tetragonal ZnAg4Pd5(110) (space group P4/mmm, tetragonal), 8.0 Å film; r²SCAN+D3(BJ)-ATM (remark: doubtful); density of states within about 0.2 eV of the Fermi level: 0.361 states/eV per atom
tetragonal Al3CuRu (space group I4mm, tetragonal); LDA; density of states within about 0.2 eV of the Fermi level: 0.272 states/eV per atom
PdAuIn4 (space group P4/mmm), (101) surface, 11.1 Å film; r²SCAN+D3(BJ)-ATM; density of states within about 0.2 eV of the Fermi level: 0.461 states/eV per atom
PtCo3Rh, (11-20)-oriented film, about 8 Å thick, with Ir for the outermost Rh; r²SCAN; density of states within about 0.2 eV of the Fermi level: 0.914 states/eV per atom; spin polarisation near the Fermi level: -45.73 %; largest spin moment on one atom: 2.159 μB
ScAuAg (space group I4mm), (110) surface, 7.4 Å film; r²SCAN+SOC; density of states within about 0.2 eV of the Fermi level: 0.667 states/eV per atom
VIr8 (space group I4/mmm), (100) surface, 8.1 Å film; GGA-PBEsol; density of states within about 0.2 eV of the Fermi level: 1.084 states/eV per atom
tetragonal NiNb8(100) (space group I4/mmm, tetragonal), 4.8 Å film; r²SCAN (remark: doubtful); density of states within about 0.2 eV of the Fermi level: 1.228 states/eV per atom
tetragonal W5V3(110) (space group P4/mmm, tetragonal), 4.4 Å film; r²SCAN+SOC; density of states within about 0.2 eV of the Fermi level: 1.330 states/eV per atom
trigonal Pt2RhMg3(10-10) (space group P-3m1, trigonal), 7.6 Å film; LDA; density of states within about 0.2 eV of the Fermi level: 0.467 states/eV per atom
MgZr2Rh (space group P4mm); GGA-PBEsol; density of states within about 0.2 eV of the Fermi level: 0.475 states/eV per atom; mean Fermi velocity: 3.923 10⁵ m/s; shear modulus (Hill average): 53.71 GPa; Young's modulus (Hill average): 136.5 GPa; elastic constant C11: 176.5 GPa; elastic constant C12: 72.08 GPa
trigonal Ti6NO2 (space group P-31m, trigonal); PBEsol+U; density of states within about 0.2 eV of the Fermi level: 0.640 states/eV per atom
tetragonal Pt2MnTa(100) (space group I4/mmm, tetragonal), 3.9 Å film; HSE (remark: doubtful); density of states within about 0.2 eV of the Fermi level: 0.339 states/eV per atom
cubic AlCoRuTi (space group F-43m, cubic); GGA-PBEsol (remark: doubtful); density of states within about 0.2 eV of the Fermi level: 0.085 states/eV per atom
V3S4 (space group C2/m), (110) surface, 9.2 Å film; r²SCAN (remark: not the ground state; doubtful); density of states within about 0.2 eV of the Fermi level: 0.319 states/eV per atom; spin polarisation near the Fermi level: 55.05 %; largest spin moment on one atom: 2.008 μB
tetragonal AlAu2Pd2(101) (space group I4/mmm, tetragonal), 8.6 Å film; r²SCAN; density of states within about 0.2 eV of the Fermi level: 0.324 states/eV per atom
SnAgAu4, (010)-oriented film, about 13 Å thick (on the ordered crystal's own axes); HSE (remark: doubtful); density of states within about 0.2 eV of the Fermi level: 0.189 states/eV per atom
Ta3Pt4 (space group I4/mmm), (110) surface, 9.5 Å film; optPBE-vdW; density of states within about 0.2 eV of the Fermi level: 0.642 states/eV per atom
cubic AlRuVTa(110) (space group F-43m, cubic), 4.4 Å film; PBEsol+SOC; density of states within about 0.2 eV of the Fermi level: 1.141 states/eV per atom; largest spin moment on one atom: 1.856 μB; largest orbital moment on one atom, in size: 0.058 μB
orthorhombic Al2Mn (space group Fddd, orthorhombic); r²SCAN; density of states within about 0.2 eV of the Fermi level: 0.616 states/eV per atom; spin polarisation near the Fermi level: -46.19 %; largest spin moment on one atom: 2.745 μB
monoclinic Al5Ti(010) (space group C2/m, monoclinic), 12.8 Å film; vdW-DF-cx; density of states within about 0.2 eV of the Fermi level: 0.578 states/eV per atom
tetragonal RuMo8(110) (space group I4/mmm, tetragonal), 6.6 Å film; HSE; density of states within about 0.2 eV of the Fermi level: 0.782 states/eV per atom
tetragonal RhMo (space group P4/mmm, tetragonal); MS0; density of states within about 0.2 eV of the Fermi level: 0.480 states/eV per atom; mean Fermi velocity: 7.630 10⁵ m/s
Sn2Au3Sb, (110)-oriented film, about 13 Å thick (on the ordered crystal's own axes), with Ge for the outermost Sn; r²SCAN (remark: doubtful); density of states within about 0.2 eV of the Fermi level: 0.402 states/eV per atom
orthorhombic Pd11V(010) (space group Cmmm, orthorhombic), 17.4 Å film; r²SCAN+SOC; density of states within about 0.2 eV of the Fermi level: 1.173 states/eV per atom
monoclinic TiLaO3 (space group C2/m, monoclinic); LDA; density of states within about 0.2 eV of the Fermi level: 0.279 states/eV per atom
hexagonal In3AuNi2Y3(10-10) (space group P-62m, hexagonal), 6.5 Å film; vdW-DF2 (remark: doubtful); density of states within about 0.2 eV of the Fermi level: 0.993 states/eV per atom
rhombohedral Cu3Ni2Ru2(11-20) (space group R3m, rhombohedral), 5.1 Å film; HSE (remark: doubtful: the cells may be in different spin or electronic states, so their differences needn't come from the stated change); density of states within about 0.2 eV of the Fermi level: 0.491 states/eV per atom
Mo3TaTi2, (110)-oriented film, about 9 Å thick; GGA-PBEsol; density of states within about 0.2 eV of the Fermi level: 1.015 states/eV per atom
Sc2TiZn3 (space group P4/mmm); SOGGA; density of states within about 0.2 eV of the Fermi level: 0.964 states/eV per atom
orthorhombic RhIrLa2Mg4(010) (space group Amm2, orthorhombic), 6.2 Å film; r²SCAN; density of states within about 0.2 eV of the Fermi level: 0.636 states/eV per atom
tetragonal Cu2HfSc3 (space group P4mm, tetragonal); r²SCAN; density of states within about 0.2 eV of the Fermi level: 0.986 states/eV per atom; spin polarisation near the Fermi level: 20.03 %; shear modulus (Hill average): 42.59 GPa; Young's modulus (Hill average): 109.3 GPa; elastic constant C11: 143.4 GPa; elastic constant C12: 46.93 GPa
orthorhombic Al2NiLu (space group Cmcm, orthorhombic); BLYP; density of states within about 0.2 eV of the Fermi level: 0.423 states/eV per atom